Simulation summary

marcasite FeTe2 (space group Pnnm)
functional: r2SCAN
avg. Bader vol. (Fe): 12.1 Å³
avg. Bader vol. (Te): 25.7 Å³

Ca8Zn2Ga (space group C2/m, No. 12)
functional: r2SCAN
avg. Bader vol. (Ca): 19.8 Å³
avg. Bader vol. (Zn): 61.9 Å³
avg. Bader vol. (Ga): 66.4 Å³

YCrFe11 (space group Imm2)
functional: r2SCAN
avg. Bader vol. (Y): 14.2 Å³
avg. Bader vol. (Cr): 12.3 Å³
avg. Bader vol. (Fe): 13.3 Å³

Tl8HgS4 (space group R-3m)
functional: r²SCAN+rVV10
avg. Bader vol. (Tl): 34.1 Å³
avg. Bader vol. (Hg): 29.6 Å³
avg. Bader vol. (S): 27.2 Å³

wurtzite-stannite Cu2HgGeS4 (space group Pmn2_1, No. 31)
functional: r2SCAN
avg. Bader vol. (Cu): 13.9 Å³
avg. Bader vol. (Hg): 23.6 Å³
avg. Bader vol. (Ge): 13.4 Å³
avg. Bader vol. (S): 23.6 Å³

CuV2Se2S2 (space group F-43m)
functional: r2SCAN
avg. Bader vol. (Cu): 13.8 Å³
avg. Bader vol. (V): 9.8 Å³
avg. Bader vol. (Se): 25.2 Å³
avg. Bader vol. (S): 22.4 Å³

Sc3Rh2Ga4 (space group C2/m, No. 12)
functional: r2SCAN
avg. Bader vol. (Sc): 11.1 Å³
avg. Bader vol. (Rh): 22.6 Å³
avg. Bader vol. (Ga): 18.6 Å³

Cs2K3NpO6 (space group C2/m, No. 12)
functional: r2SCAN
avg. Bader vol. (Cs): 34.5 Å³
avg. Bader vol. (K): 21.5 Å³
avg. Bader vol. (Np): 13.4 Å³
avg. Bader vol. (O): 17.6 Å³

TaFe4Pt (space group F-43m, No. 216)
functional: r2SCAN
avg. Bader vol. (Ta): 13.8 Å³
avg. Bader vol. (Fe): 11.2 Å³
avg. Bader vol. (Pt): 19.4 Å³

Mg4NiPd2 (space group R-3m, No. 166)
functional: r2SCAN
avg. Bader vol. (Mg): 6.6 Å³
avg. Bader vol. (Ni): 20.7 Å³
avg. Bader vol. (Pd): 36.4 Å³

Rb2Co3AcF12 (space group R-3, No. 148)
functional: r²SCAN+U
avg. Bader vol. (Rb): 27.1 Å³
avg. Bader vol. (Co): 8.4 Å³
avg. Bader vol. (Ac): 19.9 Å³
avg. Bader vol. (F): 14.8 Å³

NiPd3O6 (space group Cmmm)
functional: r²SCAN+U
avg. Bader vol. (Ni): 9.6 Å³
avg. Bader vol. (Pd): 12.6 Å³
avg. Bader vol. (O): 10.3 Å³

K2PuSnS4 (space group P2/m)
functional: r²SCAN+rVV10
avg. Bader vol. (K): 21.0 Å³
avg. Bader vol. (Pu): 19.7 Å³
avg. Bader vol. (Sn): 21.4 Å³
avg. Bader vol. (S): 31.9 Å³

Ti3FeIr2Ga2Al (space group Amm2)
functional: r2SCAN
avg. Bader vol. (Ti): 9.8 Å³
avg. Bader vol. (Fe): 17.3 Å³
avg. Bader vol. (Ir): 23.8 Å³
avg. Bader vol. (Ga): 15.0 Å³
avg. Bader vol. (Al): 8.0 Å³

CrPd9Ga2 (space group P4/mmm, No. 123)
functional: r2SCAN
avg. Bader vol. (Cr): 10.6 Å³
avg. Bader vol. (Pd): 15.7 Å³
avg. Bader vol. (Ga): 12.0 Å³

Bi3IrO7 (space group Cmcm)
functional: r2SCAN
avg. Bader vol. (Bi): 17.1 Å³
avg. Bader vol. (Ir): 12.2 Å³
avg. Bader vol. (O): 12.9 Å³

C10H12ClNO (space group P-1, No. 2)
functional: r²SCAN+rVV10
avg. Bader vol. (C): 9.6 Å³
avg. Bader vol. (H): 6.1 Å³
avg. Bader vol. (O): 16.0 Å³
avg. Bader vol. (N): 13.3 Å³
avg. Bader vol. (Cl): 31.2 Å³

Ca5Te3O14 (space group Cmce)
functional: r2SCAN
avg. Bader vol. (Ca): 11.9 Å³
avg. Bader vol. (Te): 8.6 Å³
avg. Bader vol. (O): 14.2 Å³

Ca2Co2Rh3B4 (space group Fmmm)
functional: r2SCAN
avg. Bader vol. (Ca): 12.4 Å³
avg. Bader vol. (Co): 12.4 Å³
avg. Bader vol. (Rh): 16.9 Å³
avg. Bader vol. (B): 9.6 Å³

Ho5In3 (space group P6_3/mcm, No. 193)
functional: r2SCAN
avg. Bader vol. (Ho): 22.2 Å³
avg. Bader vol. (In): 38.8 Å³

InZrS2 (space group R-3m, No. 166)
functional: r²SCAN+rVV10
avg. Bader vol. (In): 31.9 Å³
avg. Bader vol. (Zr): 12.4 Å³
avg. Bader vol. (S): 26.4 Å³

Zr8Ga4CN3 (space group P-3m1, No. 164)
functional: r2SCAN
avg. Bader vol. (Zr): 14.1 Å³
avg. Bader vol. (Ga): 24.0 Å³
avg. Bader vol. (C): 14.2 Å³
avg. Bader vol. (N): 12.6 Å³

CaCoIrGe2 (space group I-4m2, No. 119)
functional: r2SCAN
avg. Bader vol. (Ca): 13.1 Å³
avg. Bader vol. (Co): 13.8 Å³
avg. Bader vol. (Ir): 22.3 Å³
avg. Bader vol. (Ge): 18.0 Å³

Ti4VZn5 (space group Pmmm, No. 47)
functional: r2SCAN
avg. Bader vol. (Ti): 12.1 Å³
avg. Bader vol. (V): 13.0 Å³
avg. Bader vol. (Zn): 17.8 Å³

Au2ZnGa2 (space group P6_3/mmc, No. 194)
functional: r2SCAN
avg. Bader vol. (Au): 23.8 Å³
avg. Bader vol. (Zn): 14.0 Å³
avg. Bader vol. (Ga): 15.7 Å³

La2BiN (space group P4/nmm)
functional: r²SCAN+rVV10
avg. Bader vol. (La): 22.8 Å³
avg. Bader vol. (Bi): 48.9 Å³
avg. Bader vol. (N): 15.3 Å³

RhGeTe3 (space group R-3, No. 148)
functional: r²SCAN+rVV10
avg. Bader vol. (Rh): 17.8 Å³
avg. Bader vol. (Ge): 20.3 Å³
avg. Bader vol. (Te): 32.0 Å³

Fe2MnGa (space group Immm, No. 71)
functional: r2SCAN
avg. Bader vol. (Fe): 12.6 Å³
avg. Bader vol. (Mn): 11.9 Å³
avg. Bader vol. (Ga): 14.1 Å³

Rh3Zn4 (space group R-3, No. 148)
functional: r2SCAN
avg. Bader vol. (Rh): 16.5 Å³
avg. Bader vol. (Zn): 11.0 Å³

ordered Hf0.5Zr0.5Rh3 (space group P4/mmm, No. 123)
functional: r2SCAN
avg. Bader vol. (Hf): 11.7 Å³
avg. Bader vol. (Zr): 11.7 Å³
avg. Bader vol. (Rh): 16.2 Å³

Ce3Si6N11 (space group P4bm)
functional: r2SCAN
avg. Bader vol. (Ce): 18.2 Å³
avg. Bader vol. (Si): 3.2 Å³
avg. Bader vol. (N): 16.0 Å³

Sc2CuB6 (space group Pbam)
functional: r2SCAN
avg. Bader vol. (Sc): 9.3 Å³
avg. Bader vol. (Cu): 10.3 Å³
avg. Bader vol. (B): 9.3 Å³